{"compound": "PbCuPt2O6 (lead copper platinum oxide)", "space_group": "#65", "method": "DFT-LDA", "remark": "doubtful: the average over energy may be far from the value at the Fermi level itself, and can even change the other way", "electronic density of states near the Fermi level (within about 0.2 eV) [states/eV per atom]": 0.619}
{"compound": "U-Pt-In compound UPt2In", "space_group": "#139", "system": "biaxially strained by +3% in the (001) plane", "method": "MACE-MPA-0 (machine-learned potential)", "volume [Å³ per atom]": 20.5}
{"compound": "Os2Sb2TeS", "space_group": "P-1", "method": "r2SCAN meta-GGA", "unit cell dimension a [Å]": 6.384, "unit-cell parameter b [Å]": 6.477, "c-axis lattice parameter [Å]": 6.519, "theoretical density [g/cc]": 10.49, "average nearest-neighbor distance [Å]": 2.514, "shortest bond length from Os to its first coordination sphere [Å]": 2.382}
{"compound": "Cd4MgHgSe4Te2", "space_group": "#25", "system": "under 1.5 GPa", "method": "HSE06 hybrid DFT", "volume [Å³ per atom]": 29.8}